[PBEsol] Fe₃Ir (space group P4/mmm, No. 123): elastic stiffness coefficient c12 = 91.60 GPa, elastic stiffness coefficient c13 = 188.4 GPa, elastic stiffness coefficient c33 = 301.8 GPa, elastic stiffness coefficient c44 = 143.7 GPa, maximum spin magnetic moment on a single atom = 2.671 Bohr magnetons, Voigt-Reuss-Hill Poisson ratio ν_VRH = 0.304
[PBEsol] ZrIrSi (space group P-62m): density of states within about 0.2 eV of the Fermi energy = 0.507 states/eV per atom
[PET-OMat-S (machine-learned potential)] Na₂AgBi₃ZrS₈ (space group C2/m, No. 12): formation energy from the elements = -0.77 eV/atom
[PBEsol] RhCo₃Ni₂ (space group Amm2, No. 38): magnetization M = 1.18 μB/atom